DFT results

[SevenNet-l3i5 (machine-learned potential)] Zr3O2 (space group R-3c): lowest optical-branch frequency at the BZ center (negative for an imaginary mode) = 104.7 1/cm
[PET-OMat-S (machine-learned potential)] NbCuAl (space group I4mm): lowest optical-branch frequency at the BZ center (negative for an imaginary mode) = 159.9 1/cm
[EAM (force field)] Fe8Al3 (space group R-3m): lowest optical-branch frequency at the BZ center (negative for an imaginary mode) = 105.9 1/cm
[PET-OMat-S (machine-learned potential)] BaInP (space group Pnma): lowest optical-branch frequency at the BZ center (negative for an imaginary mode) = 48.51 1/cm
[DFT (PBEsol)] Sc5ZrIn4 (space group P4/mmm): lowest optical-branch frequency at the BZ center (negative for an imaginary mode) = 51.94 1/cm
[DFT (PBEsol)] SrScPt2Zn (space group I-4m2): lowest optical-branch frequency at the BZ center (negative for an imaginary mode) = 86.22 1/cm
[PET-OMAD-S (machine-learned potential)] SrInClBr2 (space group P21/m): lowest optical-branch frequency at the BZ center (negative for an imaginary mode) = 27.53 1/cm
[MACE-MPA-0 (machine-learned potential)] RhCu2In (space group I-4m2): lowest optical-branch frequency at the BZ center (negative for an imaginary mode) = 117.0 1/cm
[PET-OMAD-S (machine-learned potential)] Ag5In4 (space group P-1) (remark: doubtful): lowest optical-branch frequency at the BZ center (negative for an imaginary mode) = 45.58 1/cm
[DFT (PBEsol)] Mg2Pd4Sn3 (space group C2/m): lowest optical-branch frequency at the BZ center (negative for an imaginary mode) = 49.96 1/cm
[DFT (PBEsol)] Sc4AsTe3 (space group I4/mmm): lowest optical-branch frequency at the BZ center (negative for an imaginary mode) = 43.30 1/cm
[PET-OMat-S (machine-learned potential)] SrIr2As2 (space group I4/mmm): lowest optical-branch frequency at the BZ center (negative for an imaginary mode) = 83.21 1/cm